ωB97M-V//ωB97X-D3(BJ) predicts that the reaction RhCl2(OH)⁺(g) → RhCl2⁺(g) + OH(g) (remark: not checked against measurements; a ground state's spin is unsure) has a 0 K dissociation energy of 2.49 eV.

ωB97M-V//ωB97X-D3(BJ) predicts that the gas-phase dissociation HfF2(NMe2)⁻ → HfF(NMe2) + F⁻ (remark: not checked against measurements) has a 0 K dissociation energy of 4.08 eV.

ωB97M-V//ωB97X-D3(BJ) predicts that the gas-phase dissociation ZnMe(NEtMe)⁺ → ZnMe + NEtMe⁺ (rearranged) (remark: not checked against measurements) has a 0 K dissociation energy of 0.93 eV.

ωB97M-V//ωB97X-D3(BJ) gives the gas-phase dissociation SiH2=NH⁺ → SiHNH⁺ (rearranged) + H (parent molecule: silanimine) (remark: not checked against measurements) a 0 K dissociation energy of 0.08 eV.

ωB97M-V//ωB97X-D3(BJ) predicts that the gas-phase dissociation BCl2(NMe2)⁻ → BCl(NMe2) + Cl⁻ (remark: not checked against measurements; the ion is at best metastable; a dipole-bound anion wouldn't show in this basis) has a 0 K dissociation energy of 0.97 eV.

ωB97M-V//ωB97X-D3(BJ) predicts that the gas-phase dissociation PtMe2(cod)⁺ → PtMe2⁺ + cod (cod: 1,5-cyclooctadiene) (remark: not checked against measurements) has a 0 K dissociation energy of 3.23 eV.

ωB97M-V//ωB97X-D3(BJ) gives the breakup of the free negative ion IrOCl3⁻ into IrCl3 and O⁻ fragments (remark: not checked against measurements; unsure, as CCSD(T) disagrees; a ground state's spin is unsure) a 0 K dissociation energy of 6.06 eV.

ωB97M-V//ωB97X-D3(BJ) gives the gas-phase reaction TaCl4(OH)⁻ → TaCl4 + OH⁻ (remark: not checked against measurements) a 0 K dissociation energy of 5.03 eV.

ωB97M-V//ωB97X-D3(BJ) predicts that the gas-phase dissociation GeH3(OiPr)⁺ → GeH3⁺ + OiPr (remark: not checked against measurements) has a 0 K dissociation energy of 2.40 eV.

ωB97M-V//ωB97X-D3(BJ) predicts that the gas-phase dissociation GeMe2(NMe2)⁺ → GeMe(NMe2) + CH3⁺ (remark: not checked against measurements) has a 0 K dissociation energy of 5.48 eV.

ωB97M-V//ωB97X-D3(BJ) predicts that formation of the O⁺ fragment ion from gaseous TaOCl⁺ by neutral loss of TaCl (remark: not checked against measurements; a ground state's spin is unsure) has a 0 K dissociation energy of 13.52 eV.

ωB97M-V//ωB97X-D3(BJ) gives elimination of a neutral V atom from gaseous V(SH)⁻ to form SH⁻ (remark: not checked against measurements; a ground state's spin is unsure) a 0 K dissociation energy of 1.89 eV.

ωB97M-V//ωB97X-D3(BJ) gives the gas-phase dissociation AsHMe2⁺ → AsMe2⁺ + H (remark: not checked against measurements) a 0 K dissociation energy of 2.41 eV.

ωB97M-V//ωB97X-D3(BJ) gives the dissociation of RuOBr4⁻ into RuOBr3⁻ and Br in the gas phase (remark: not checked against measurements; unsure, as CCSD(T) disagrees) a 0 K dissociation energy of 1.38 eV.

ωB97M-V//ωB97X-D3(BJ) gives the gas-phase dissociation Te(SMe)2⁻ → Te(SMe) + SMe⁻ (remark: not checked against measurements) a 0 K dissociation energy of 1.32 eV.

ωB97M-V//ωB97X-D3(BJ) predicts that the gas-phase reaction Si(SiH3)F2⁻ → SiF2 + SiH3⁻ (remark: not checked against measurements) has a 0 K dissociation energy of 1.65 eV.